Relaxed structures from a DFT study of interstitial H at the In core of the Lomer edge dislocation in InP (F-43m)

They can include metastable forms and reference structures, such as a clean host or a free molecule. Learned potentials proposed many of the starting structures, and made any amorphous part.

The defect in the dipole's cell (HIn280P280, charge +1), relaxed in r2SCAN:
561
Lattice="20.6708 -20.9767 -2.0937 20.6722 20.9767 2.0832 0 0 16.707" pbc="T T T"
In 20.7 -18.761 -0.005
P 22.857 -17.257 -0.006
P 18.727 -17.208 -0.006
In 21.262 -12.771 -0.005
In 25.397 -12.801 -0.007
In 17.21 -12.647 -0.004
In 13.132 -12.448 -0.003
P 23.347 -11.262 -0.007
P 27.555 -11.347 -0.008
P 19.282 -11.199 -0.005
P 11.022 -11.096 -0.001
P 15.233 -11.099 -0.002
In 8.943 -6.929 0.002
In 13.101 -6.928 0.001
In 17.195 -6.833 -0.004
In 21.208 -6.743 -0.005
In 25.362 -6.736 -0.007
In 29.584 -6.651 -0.008
In 33.803 -6.651 -0.009
P 11.022 -5.554 0.013
P 6.931 -5.435 0.003
P 15.112 -5.435 0.002
P 19.13 -5.229 -0.003
P 23.241 -5.226 -0.005
P 27.418 -5.175 -0.007
P 35.969 -5.175 -0.009
P 31.694 -5.06 -0.008
In 9.654 -1.192 0.031
In 12.389 -1.191 0.032
In 1.558 -0.766 0.001
In 5.708 -0.845 0.004
In 16.336 -0.844 0.001
In 20.486 -0.766 -0.004
In 24.692 -0.734 -0.006
In 38.696 -0.734 -0.01
In 28.97 -0.646 -0.008
In 34.417 -0.646 -0.009
P 20.227 -20.207 2.083
In 23.122 -15.781 2.082
In 19.002 -15.743 2.083
P 25.279 -14.31 2.081
P 21.109 -14.248 2.082
P 17.118 -14.08 2.084
In 19.298 -9.753 2.083
In 23.366 -9.76 2.082
In 27.55 -9.796 2.081
In 11.022 -9.693 2.086
In 15.223 -9.697 2.086
P 8.919 -8.328 2.09
P 13.124 -8.328 2.089
P 17.272 -8.252 2.085
P 25.454 -8.256 2.082
P 21.316 -8.22 2.083
P 29.622 -8.206 2.081
In 11.022 -4.127 2.09
In 7.056 -4.012 2.089
In 14.988 -4.012 2.088
In 18.906 -3.765 2.084
In 23.022 -3.739 2.082
In 27.266 -3.662 2.081
In 36.122 -3.662 2.079
In 31.694 -3.509 2.08
P 9.072 -2.579 2.088
P 12.972 -2.579 2.089
P 5.249 -2.279 2.09
P 16.795 -2.278 2.087
P 20.886 -2.22 2.083
P 25.05 -2.206 2.082
P 38.337 -2.206 2.078
P 29.366 -2.114 2.081
P 34.021 -2.114 2.079
In 8.503 2.018 2.092
In 13.542 2.019 2.091
In 4.207 2.186 2.089
In 17.837 2.186 2.085
In 22.016 2.215 2.083
In 26.106 2.252 2.082
In 37.282 2.252 2.078
In 29.918 2.761 2.08
In 33.47 2.761 2.08
P 11.022 3.21 2.086
P 6.457 3.615 2.086
P 15.588 3.614 2.084
P 19.858 3.72 2.083
P 23.989 3.768 2.082
P 27.811 4.074 2.081
P 35.577 4.074 2.079
P 31.694 4.475 2.08
In 8.945 8.013 2.086
In 13.1 8.013 2.085
In 17.319 8.175 2.084
In 21.454 8.205 2.083
In 25.506 8.329 2.082
In 29.584 8.528 2.081
P 11.022 9.608 2.085
P 15.161 9.629 2.084
P 19.368 9.715 2.084
P 23.434 9.778 2.082
P 27.482 9.877 2.083
In 25.521 14.143 2.082
In 17.355 14.24 2.084
In 21.508 14.234 2.083
P 23.585 15.747 2.084
P 19.475 15.751 2.084
In 20.7 -18.761 4.171
P 22.857 -17.256 4.17
P 18.727 -17.208 4.171
In 21.262 -12.771 4.17
In 25.397 -12.801 4.17
In 17.21 -12.648 4.172
In 13.132 -12.448 4.173
P 23.348 -11.262 4.17
P 27.555 -11.347 4.169
P 19.282 -11.199 4.171
P 11.022 -11.096 4.174
P 15.234 -11.1 4.172
In 8.948 -6.918 4.174
In 13.096 -6.918 4.173
In 17.192 -6.83 4.173
In 21.206 -6.741 4.171
In 25.361 -6.736 4.17
In 29.584 -6.65 4.169
In 33.803 -6.651 4.168
P 11.022 -5.539 4.174
P 6.932 -5.432 4.174
P 15.112 -5.432 4.173
P 19.129 -5.228 4.171
P 23.241 -5.225 4.17
P 27.417 -5.174 4.169
P 35.97 -5.175 4.167
P 31.694 -5.059 4.168
In 9.653 -1.219 4.174
In 12.392 -1.219 4.174
In 1.562 -0.765 4.176
In 5.718 -0.841 4.175
In 16.326 -0.841 4.172
In 20.482 -0.765 4.171
In 24.69 -0.734 4.17
In 38.697 -0.734 4.166
In 28.97 -0.646 4.169
In 34.418 -0.646 4.168
P 7.933 0.618 4.175
P 14.111 0.618 4.173
P 3.748 0.739 4.176
P 18.296 0.74 4.171
P 22.488 0.77 4.171
P 26.702 0.83 4.17
P 36.685 0.831 4.166
P 30.577 1.379 4.168
P 32.81 1.379 4.168
In 11.022 4.811 4.173
In 6.653 5.109 4.175
In 15.392 5.109 4.172
In 19.594 5.196 4.171
In 23.714 5.234 4.171
In 27.697 5.508 4.169
In 35.691 5.508 4.168
In 31.694 5.828 4.168
P 8.92 6.445 4.174
P 13.124 6.445 4.173
P 17.436 6.666 4.172
P 21.607 6.729 4.171
P 25.598 6.896 4.17
P 29.589 7.137 4.169
P 33.799 7.137 4.168
In 11.023 11.171 4.174
In 15.166 11.18 4.173
In 19.35 11.217 4.172
In 23.418 11.224 4.17
In 27.493 11.28 4.171
P 17.262 12.72 4.173
P 25.444 12.725 4.17
P 13.094 12.771 4.173
P 21.399 12.757 4.171
In 19.694 17.238 4.172
In 23.81 17.211 4.172
P 21.83 18.757 4.171
P 20.225 -20.206 6.259
In 23.12 -15.779 6.257
In 19.002 -15.742 6.259
P 25.279 -14.31 6.258
P 21.108 -14.246 6.258
P 17.117 -14.08 6.26
In 19.298 -9.754 6.26
In 23.366 -9.76 6.258
In 27.55 -9.796 6.257
In 11.022 -9.694 6.261
In 15.223 -9.697 6.259
P 8.919 -8.328 6.258
P 13.124 -8.328 6.257
P 17.272 -8.252 6.26
P 25.454 -8.256 6.258
P 21.316 -8.22 6.259
P 29.622 -8.206 6.257
In 11.022 -4.127 6.257
In 7.056 -4.012 6.26
In 14.988 -4.012 6.259
In 18.906 -3.765 6.258
In 23.022 -3.739 6.258
In 27.266 -3.662 6.257
In 36.122 -3.662 6.256
In 31.694 -3.509 6.257
P 9.072 -2.579 6.259
P 12.972 -2.579 6.26
P 5.248 -2.278 6.261
P 16.795 -2.278 6.258
P 20.886 -2.22 6.259
P 25.05 -2.206 6.258
P 38.337 -2.206 6.255
P 29.366 -2.114 6.257
P 34.021 -2.114 6.256
In 8.502 2.019 6.257
In 13.542 2.019 6.255
In 4.207 2.186 6.262
In 17.837 2.186 6.258
In 22.016 2.215 6.259
In 26.106 2.252 6.258
In 37.282 2.252 6.255
In 29.918 2.761 6.257
In 33.47 2.761 6.256
P 11.022 3.21 6.261
P 6.457 3.615 6.263
P 15.588 3.615 6.261
P 19.858 3.72 6.26
P 23.989 3.768 6.259
P 27.811 4.074 6.257
P 35.577 4.074 6.256
P 31.694 4.474 6.257
In 8.945 8.013 6.262
In 13.1 8.013 6.261
In 17.319 8.175 6.26
In 21.454 8.205 6.259
In 25.506 8.329 6.258
In 29.584 8.529 6.257
P 11.022 9.608 6.262
P 15.161 9.629 6.261
P 19.368 9.714 6.26
P 23.433 9.778 6.258
P 27.482 9.877 6.258
In 25.524 14.147 6.258
In 17.355 14.241 6.261
In 21.51 14.235 6.26
P 23.586 15.748 6.259
P 19.475 15.752 6.26
In 20.698 -18.761 8.347
P 22.854 -17.253 8.346
P 18.726 -17.207 8.348
In 21.262 -12.772 8.348
In 25.397 -12.801 8.346
In 17.21 -12.648 8.348
In 13.132 -12.448 8.349
P 23.347 -11.262 8.347
P 27.555 -11.347 8.346
P 19.282 -11.2 8.349
P 11.022 -11.096 8.349
P 15.233 -11.1 8.347
In 8.943 -6.928 8.346
In 13.101 -6.928 8.345
In 17.195 -6.834 8.348
In 21.207 -6.743 8.347
In 25.362 -6.736 8.346
In 29.584 -6.651 8.345
In 33.803 -6.651 8.344
P 11.022 -5.554 8.335
P 6.931 -5.435 8.346
P 15.113 -5.435 8.345
P 19.13 -5.229 8.346
P 23.241 -5.226 8.346
P 27.418 -5.175 8.346
P 35.969 -5.175 8.344
P 31.694 -5.06 8.345
In 9.655 -1.19 8.316
In 12.389 -1.191 8.316
In 5.708 -0.845 8.345
In 16.336 -0.844 8.343
In 20.486 -0.766 8.346
In 24.691 -0.734 8.347
In 38.696 -0.734 8.343
In 28.97 -0.646 8.346
In 34.417 -0.646 8.344
P 7.922 0.623 8.347
P 14.122 0.623 8.346
P 18.299 0.741 8.347
P 22.49 0.77 8.347
P 26.703 0.83 8.347
P 36.685 0.831 8.343
P 30.577 1.379 8.345
P 32.81 1.379 8.345
In 11.022 4.811 8.346
In 15.392 5.109 8.348
In 19.595 5.198 8.346
In 23.714 5.234 8.347
In 27.697 5.508 8.345
In 35.691 5.508 8.344
In 31.694 5.828 8.345
P 17.436 6.666 8.349
P 21.608 6.73 8.347
P 25.598 6.897 8.346
P 29.589 7.137 8.345
P 33.799 7.137 8.344
In 15.166 11.18 8.349
In 19.35 11.217 8.348
In 23.418 11.223 8.347
In 27.493 11.28 8.345
P 17.263 12.72 8.349
P 25.444 12.725 8.345
P 13.094 12.771 8.35
P 21.399 12.757 8.347
In 19.694 17.238 8.348
In 23.81 17.211 8.346
P 21.83 18.757 8.347
In 1.558 -0.766 8.351
P 3.745 0.741 8.352
In 6.653 5.11 8.35
P 8.921 6.445 8.351
P 13.124 6.445 8.35
In 11.023 11.172 8.35
P 20.213 -20.203 10.436
In 23.121 -15.78 10.436
In 19.001 -15.742 10.436
P 25.279 -14.31 10.435
P 21.109 -14.247 10.436
P 17.117 -14.079 10.437
In 19.299 -9.754 10.437
In 23.366 -9.76 10.435
In 27.55 -9.796 10.434
In 11.022 -9.697 10.438
In 15.225 -9.7 10.436
P 8.919 -8.332 10.434
P 13.125 -8.331 10.433
P 17.272 -8.252 10.438
P 25.453 -8.256 10.435
P 21.316 -8.219 10.436
P 29.622 -8.205 10.434
In 11.022 -4.192 10.44
In 7.04 -4.028 10.435
In 15.005 -4.028 10.434
In 18.911 -3.769 10.434
In 23.024 -3.741 10.435
In 27.267 -3.662 10.434
In 36.121 -3.663 10.432
In 31.694 -3.509 10.433
P 9.092 -2.618 10.38
P 12.953 -2.618 10.38
P 5.247 -2.28 10.436
P 16.797 -2.28 10.433
P 20.888 -2.221 10.434
P 25.051 -2.206 10.435
P 38.336 -2.206 10.431
P 29.367 -2.114 10.434
P 34.021 -2.114 10.433
In 8.504 2.018 10.425
In 13.54 2.018 10.424
In 4.204 2.19 10.435
In 17.84 2.19 10.431
In 22.017 2.216 10.435
In 26.106 2.252 10.435
In 37.281 2.252 10.432
In 29.918 2.761 10.434
In 33.47 2.761 10.433
P 11.022 3.209 10.439
P 6.458 3.615 10.441
P 15.586 3.615 10.438
P 19.861 3.724 10.435
P 23.99 3.769 10.435
P 27.811 4.074 10.434
P 35.576 4.074 10.433
P 31.694 4.475 10.434
In 8.945 8.014 10.439
In 13.1 8.014 10.438
In 17.319 8.175 10.437
In 21.454 8.205 10.436
In 25.506 8.329 10.434
In 29.584 8.528 10.433
P 11.022 9.608 10.439
P 15.161 9.629 10.438
P 19.368 9.715 10.437
P 23.433 9.777 10.435
P 27.482 9.877 10.433
In 25.521 14.143 10.434
In 17.355 14.24 10.437
In 21.508 14.234 10.435
P 23.585 15.748 10.434
P 19.475 15.751 10.436
In 20.698 -18.761 12.526
P 22.854 -17.253 12.526
P 18.726 -17.207 12.525
In 21.262 -12.772 12.525
In 25.397 -12.801 12.524
In 17.21 -12.648 12.526
In 13.132 -12.449 12.527
P 23.347 -11.262 12.524
P 27.555 -11.347 12.523
P 19.283 -11.2 12.525
P 11.022 -11.096 12.527
P 15.233 -11.099 12.526
In 8.935 -6.942 12.528
In 13.11 -6.942 12.527
In 17.196 -6.833 12.526
In 21.207 -6.743 12.524
In 25.362 -6.736 12.523
In 29.584 -6.651 12.522
In 33.803 -6.651 12.521
P 11.022 -5.575 12.527
P 6.934 -5.435 12.527
P 15.11 -5.435 12.526
P 19.13 -5.228 12.525
P 23.241 -5.226 12.524
P 27.418 -5.175 12.523
P 35.969 -5.175 12.521
P 31.694 -5.06 12.522
In 9.31 -1.374 12.528
In 12.734 -1.374 12.528
In 1.537 -0.769 12.53
In 5.639 -0.839 12.529
In 16.405 -0.839 12.526
In 20.507 -0.769 12.525
In 24.698 -0.735 12.524
In 38.689 -0.735 12.52
H 11.022 -0.605 12.529
In 28.972 -0.646 12.523
In 34.415 -0.646 12.521
P 7.863 0.652 12.528
P 14.181 0.652 12.527
P 3.706 0.76 12.529
P 18.337 0.76 12.525
P 22.502 0.774 12.524
P 26.707 0.831 12.524
P 36.68 0.832 12.52
P 30.578 1.38 12.522
P 32.81 1.38 12.522
In 11.022 4.812 12.527
In 6.654 5.111 12.528
In 15.391 5.111 12.526
In 19.594 5.196 12.525
In 23.714 5.234 12.524
In 27.697 5.508 12.522
In 35.69 5.508 12.521
In 31.694 5.828 12.522
P 8.921 6.445 12.528
P 13.123 6.445 12.527
P 17.436 6.666 12.526
P 21.607 6.729 12.524
P 25.598 6.897 12.523
P 29.589 7.138 12.522
P 33.799 7.138 12.521
In 11.023 11.172 12.527
In 15.166 11.18 12.526
In 19.35 11.217 12.525
In 23.417 11.223 12.524
In 27.491 11.276 12.521
P 17.263 12.721 12.526
P 25.444 12.725 12.523
P 13.094 12.771 12.527
P 21.4 12.757 12.524
In 19.692 17.236 12.524
In 23.805 17.207 12.522
P 21.828 18.755 12.522
P 20.225 -20.206 14.613
In 23.12 -15.779 14.614
In 19.001 -15.742 14.614
P 25.279 -14.31 14.612
P 21.108 -14.246 14.614
P 17.117 -14.079 14.615
In 19.299 -9.754 14.614
In 23.366 -9.76 14.612
In 27.55 -9.796 14.611
In 11.022 -9.697 14.617
In 15.225 -9.7 14.616
P 8.919 -8.331 14.621
P 13.125 -8.331 14.62
P 17.272 -8.252 14.614
P 25.453 -8.256 14.612
P 21.316 -8.219 14.613
P 29.622 -8.205 14.611
In 11.022 -4.193 14.616
In 7.039 -4.029 14.62
In 15.006 -4.029 14.619
In 18.911 -3.769 14.616
In 23.024 -3.741 14.613
In 27.267 -3.662 14.611
In 36.121 -3.663 14.61
In 31.694 -3.509 14.611
P 5.247 -2.28 14.621
P 16.797 -2.28 14.618
P 20.889 -2.221 14.615
P 25.051 -2.206 14.613
P 38.335 -2.206 14.609
P 29.367 -2.114 14.611
P 34.021 -2.114 14.61
In 8.504 2.018 14.631
In 13.541 2.018 14.629
In 4.204 2.19 14.624
In 17.84 2.19 14.619
In 22.018 2.216 14.614
In 26.107 2.252 14.612
In 37.281 2.253 14.609
In 29.918 2.762 14.61
In 33.47 2.761 14.61
P 11.022 3.209 14.615
P 6.458 3.615 14.616
P 15.586 3.615 14.614
P 19.861 3.724 14.615
P 23.99 3.77 14.613
P 27.811 4.074 14.611
P 35.576 4.075 14.61
P 31.694 4.475 14.61
In 8.945 8.014 14.617
In 13.1 8.014 14.616
In 17.319 8.175 14.614
In 21.454 8.204 14.613
In 25.506 8.329 14.612
In 29.584 8.528 14.611
P 11.022 9.608 14.616
P 15.161 9.629 14.615
P 19.368 9.715 14.614
P 23.433 9.777 14.612
P 27.483 9.878 14.611
In 25.52 14.144 14.611
In 17.355 14.24 14.614
In 21.508 14.234 14.613
P 23.586 15.749 14.612
P 19.475 15.751 14.613
P 9.091 -2.619 14.675
P 12.953 -2.619 14.675
P 7.922 0.622 16.709
P 14.122 0.622 16.707
P 3.745 0.741 16.707
P 18.299 0.741 16.703
P 22.49 0.77 16.701
P 26.703 0.83 16.7
P 36.684 0.831 16.697
P 30.577 1.379 16.699
P 32.81 1.379 16.698
In 11.022 4.811 16.708
In 6.653 5.11 16.706
In 15.392 5.109 16.704
In 19.595 5.198 16.704
In 23.715 5.235 16.701
In 27.697 5.508 16.7
In 35.69 5.508 16.698
In 31.694 5.828 16.699
P 8.921 6.445 16.704
P 13.124 6.445 16.703
P 17.436 6.666 16.702
P 21.608 6.73 16.702
P 25.598 6.897 16.7
P 29.589 7.138 16.7
P 33.799 7.138 16.698
In 11.023 11.171 16.704
In 15.166 11.18 16.703
In 19.35 11.216 16.702
In 23.417 11.223 16.7
In 27.491 11.276 16.701
P 17.263 12.721 16.703
P 25.444 12.725 16.7
P 13.094 12.771 16.704
P 21.4 12.757 16.702
In 19.692 17.236 16.703
In 23.805 17.207 16.703
P 21.827 18.755 16.703
